Simulation summary

LDA predicts that Hf2SnS5Se in Cm has a hole effective mass (harmonic mean over directions) of 0.458 m_e. LDA predicts that Hf2MoWO10 in Pm, no. 6 (remark: doubtful) has a hole effective mass (harmonic mean over directions) of 2.437 m_e.